DFT results

Crystal	Symmetry	Case	Theory	Remark	Work function [eV]
Ni$_{2}$Al$_{2}$Se$_{5}$	P-3m1, #164	two-dimensional (2D) nanosheet, 1 ML	LDA	not the ground state; doubtful	4.17
BiMnO3	Pnma	(001) surface, 8.1 Å film	PBEsol	-	4.13
Ni$_{2}$AuCu$_{8}$	-	(001) surface slab, thickness ≈ 11 Å, indices referred to the ordered cell, Pt substituted for the outermost Cu	HSE03	-	4.71
(100)-oriented Ta$_{2}$Ni$_{3}$ surface	P4/nmm, #129	6.3 Å thick	HSE06	-	4.15
Ni3Sn2	R-3m	(10-11) surface, 13.2 Å film	HISS	-	4.53
Hf3TaSe8	P2/m	sheet, 1 layer	MS-B86bl	-	4.92
IrRh2	-	(001) film, about 11 Å thick, with Pt for the outermost Ir	HSE06	-	5.50
(110)-oriented Pt$_{4}$Ag surface	C2/m, #12	7.8 Å thick	r²SCAN	-	5.23
(11-20)-oriented RuNi$_{3}$Cu$_{2}$ surface	P3m1, #156	6.3 Å thick	HISS	doubtful	4.26
(110)-oriented Pd$_{2}$AuCu$_{3}$ surface	P4/mmm, #123	4.3 Å thick	HSE06	-	4.99
Hf$_{2}$TaS$_{5}$Te	Cm, #8	two-dimensional (2D) nanosheet, 1 ML	rVV10	doubtful	4.93
WRh$_{2}$Co	-	(100) surface slab, approximately 8 Å in thickness, {0001}-oriented in the parent hexagonal frame, iridium in place of the outermost cobalt	HISS	doubtful	5.40
(110)-oriented Nb$_{5}$Mo$_{4}$Al surface	P4/mmm, #123	6.9 Å thick	PBEsol	-	4.70
(100)-oriented La$_{2}$Y$_{2}$Ge$_{2}$O surface	I4/mmm, #139	9.1 Å thick	PBEsol	-	2.87
Nb7Rh6	R-3m	(10-11) surface, 8.9 Å film	LDA	-	4.14
Au3Sn2Bi	P21/m	(010) surface, 8.4 Å film	LDA	-	4.40
(100)-oriented V$_{2}$RhGa surface	I4/mmm, #139	6.2 Å thick	HSE06	-	4.53
(110)-oriented SrCaAg surface	C2/m, #12	4.0 Å thick	HISS	-	2.60
Mo2VO6	P42/mnm	(001) surface, 4.2 Å film	PBEsol	doubtful	3.70
(100)-oriented BaPdSi$_{3}$ surface	I4mm, #107	8.7 Å thick	r²SCAN	-	3.53
(10-10)-oriented YbCd$_{2}$ surface	P6$_{3}$/mmc, #194	15.4 Å thick	PBEsol	-	3.31
(111)-oriented Cu$_{2}$P surface	Fm-3m, #225	15.6 Å thick	HSE06	-	5.11
(010)-oriented TiAl$_{2}$ surface	Pmmn, #59	5.6 Å thick	PBEsol	-	4.03
MoReS3Te	Pmn21	sheet, 1 layer	MS-B86bl	doubtful	4.44